DFT results

When SrZnCdF6 (P312, No. 149) ((0001)-plane biaxial strain: +1%) is calculated with r2SCAN, the static dielectric constant ε0 is 8.3. We ran r2SCAN on Cs2TiCl4Br2 (C2/m, No. 12) and found that its static dielectric constant ε0 is 7.8. We ran r2SCAN on RbMgAgTe2 (I-4m2) (-0.5% uniaxial strain along [001]) and found that its static dielectric constant ε0 is 10.2. We ran r²SCAN+D4 on Li4HF3 (Pm-3m) (+0.75% shear strain between [110] and [001]) and found that its static dielectric constant ε0 is 9.0. We ran r2SCAN on silica (SiO2) (I-42d, No. 122) (+1% strain applied along the [110] axis) and found that its static dielectric constant ε0 is 3.8. Experiment gives unstrained SiO2 (amorphous, quartz glass) a static permittivity of 3.8. We ran PBEsol on GaAl2B2P5 (R3m, No. 160) (remark: doubtful) and found that its static dielectric constant ε0 is 11.1. When NaBiSTe (R3m, No. 160) is calculated with r2SCAN, the static dielectric constant ε0 is 47.9. We ran r2SCAN on PbB2SnO6 (R-3, No. 148) ([0001] axis strained by +3%, remaining dimensions unchanged) and found that its static dielectric constant ε0 is 16.4. When As2O3 (P31c) (at 10 GPa) is calculated with PBEsol (remark: doubtful: two programs disagree under PBEsol), the static dielectric constant ε0 is 21.6. When As2O3 (senarmontite type, Fd-3m) at ambient pressure is measured, the static permittivity is 3.3. When Cd2SnSe4 (I-42m, No. 121) is calculated with PBEsol (remark: doubtful), the static dielectric constant ε0 is 11.0. When cadmium telluride (CdTe) (+2.25% [001]/[110] shear strain) is calculated with r2SCAN (remark: doubtful), the static dielectric constant ε0 is 10.7. Measurements on unstrained CdTe (zincblende, F-43m) find a static permittivity of 10.2 (300 K). We ran PBEsol on In3AlP4 (I-42m, No. 121) ((100) plane strained biaxially by -2.4%, remaining dimensions unchanged) and found that its static dielectric constant ε0 is 12.4. When Ga3Al5As4P4 (R3m, No. 160) is calculated with PBEsol (remark: doubtful), the static dielectric constant ε0 is 12.1. We ran r2SCAN on Rb2CaThO4 (P2/m, No. 10) ((010)-plane biaxial strain: +1.2%) and found that its static dielectric constant ε0 is 14.0. When lithium zinc iodide (Li2ZnI4) (Cmmm, No. 65) is calculated with PBEsol, the static dielectric constant ε0 is 13.3. When RbCdF2Cl (P4mm) is calculated with PBEsol, the static dielectric constant ε0 is 5.5. We ran PBEsol on CsRbNa2Se2 (P4mm, No. 99) and found that its static dielectric constant ε0 is 9.1. We ran PBEsol on CaO3 (Aea2, No. 41) ((001)-plane biaxial strain: +1%) and found that its static dielectric constant ε0 is 9.8. We ran r2SCAN on Mg2CdTeSe2 (Cc, No. 9) and found that its static dielectric constant ε0 is 7.9. We ran PBEsol on Al8P7As (P3m1, No. 156) and found that its static dielectric constant ε0 is 10.8. When Mg4ZnS3Se2 (R3m, No. 160) ((0001) plane strained biaxially by +1%, remaining dimensions unchanged) is calculated with PBEsol, the static dielectric constant ε0 is 7.7. We ran PBEsol on SrCaS2 (R-3m, No. 166) and found that its static dielectric constant ε0 is 11.6. We ran PBEsol on Cs2S2O5 (P1, No. 1) and found that its static dielectric constant ε0 is 6.2. When MgCdZn2Se4 (Amm2, No. 38) is calculated with PBEsol (remark: doubtful), the static dielectric constant ε0 is 9.8. When KAg2AsCl6 (R-3, No. 148) is calculated with PBEsol, the static dielectric constant ε0 is 16.6. We ran PBEsol on MgAg2SiTe4 (I-4, No. 82) (remark: doubtful) and found that its static dielectric constant ε0 is 11.6. We ran r2SCAN on RbAsS2 (Cc, No. 9) ((010) plane strained biaxially by +2%, remaining dimensions unchanged) and found that its static dielectric constant ε0 is 7.5. We ran PBEsol on Rb2I2BrCl (P-1, No. 2) (superlattice with a 2 + 2 repeat) and found that its static dielectric constant ε0 is 8.3. When LiCuGa2Se4 (I-4, No. 82) ([110] axis strained by +1.5%, remaining dimensions unchanged) is calculated with PBEsol (remark: doubtful), the static dielectric constant ε0 is 11.0. We ran r²SCAN+D3(BJ)-ATM on RbLiWO4 (I-4, No. 82) and found that its static dielectric constant ε0 is 4.9. When BaIn2O4 (I4_1/amd, No. 141) is calculated with PBEsol, the static dielectric constant ε0 is 11.2. We ran r2SCAN on zinc-blende ZnS (F-43m) (+6.75% shear strain between [110] and [001]) and found that its static dielectric constant ε0 is 8.6. As measured, unstrained ZnS (cubic, F-43m) has a static permittivity of 8.4.